wurtzite Al0.67Sc0.33N with Ca on 8.33% of the cation sites and Si on 8.33% of the cation sites, stress-free, one quasi-random Al24Sc16Si4Ca4N48 cell by HSE (remark: this method missed its lab check) -> theoretical band gap (counting any defect levels) 3.5 eV
gas-phase dissociation MoO2Cl(OMe)⁻ → MoO2(OMe) + Cl⁻ by ωB97M-V//ωB97X-D3(BJ) (remark: not checked against measurements) -> dissociation energy at 0 K 2.70 eV
N in an interstitial site at the Si-terminated 3C-SiC(111)/Si-terminated CoSi2(111) coincidence boundary, A = 1.10 nm² per solute, coincidence lattice of 9:13 surface meshes, azimuthal rotation 13.9°, SiC strained by 1.5% and 1.5% by GGA-PBEsol (remark: the same calculation in r2SCAN missed its lab check; an idealized interface, with no sites tried inside the SiC; includes a transfer of charge that parted faces wouldn't have) -> Rice-Wang change in the work of separation per solute atom (negative if embrittling) (solute on the SiC fracture surface) -0.86 eV
amorphous Si3N4 with 4.3 NH2 and 4.3 NH per nm², TiCl4 adsorbed on a full inhibitor layer of acetic acid (bound by AcOH + NH2* → C2H3O2* + NH3; 4.3 per nm²), less one molecule per cell,, 1.16 nm² cell by r²SCAN+rVV10 (remark: one patch of a glass that a learned potential made; the slab has a lower form) -> shortest distance from the molecule's Cl to the surface's H 2.25 Å, shortest distance from the molecule's Ti to the surface's N 2.27 Å, shortest distance from the molecule's Ti to an inhibitor's O 2.06 Å, height of the precursor's Ti above the undisturbed layer's top heavy atom -0.6 Å, net Bader charge of the adsorbed molecule -0.17 e
the reaction CCHCHCCCH2CC* → CCHCHCCCHCC* + H* on Ir(211) by non-spin-polarized r²SCAN+rVV10//rev-vdW-DF2 in VASP (remark: the same calculation in rev-vdW-DF2 missed its lab check; these minima needn't be the lowest) -> forward barrier from the local minimum just before the transition state 0.774 eV, reverse barrier from the local minimum just after the transition state 0.298 eV
the reaction Cu(CH3CH(CH2)CH3)* → Cu* + CH3CH(CH2)CH3* on Al-terminated θ-CuAl2(001) by harmonic transition-state theory on optB88-vdW//rev-vdW-DF2 (remark: the same calculation in rev-vdW-DF2 missed its lab check on barriers) -> log10 of the forward rate constant in s⁻¹ (200 °C) 8.4, log10 of the forward rate constant in s⁻¹ (300 °C) 9.1, log10 of the forward rate constant in s⁻¹ (400 °C) 9.6
layered hexagonal (held flat) AlN with In on 8.33% of the cation sites, clamped to the wurtzite phase's (0001) plane at 0% biaxial strain, one quasi-random Al44In4N48 cell by DFT-LDA (remark: not checked against measurements) -> energy relative to the wurtzite film 449.1 meV per formula unit
clean (110) facet of W, reaction [C4H10O3P]* + MoOCl4 → Cl* + [C4H10O3P]MoOCl3* at a full inhibitor layer of butylphosphonic acid (bound by BuPO3H2 → PC4H10O3* + ½ H2; 5.4 per nm²), less one molecule per cell,, simulation cell cross-section 1.48 nm² by rev-vdW-DF2//r²SCAN+rVV10 (remark: not checked against measurements; the reference layer relaxed to a lower form) -> reaction energy (from the separated reactants to the adsorbed products) -1.67 eV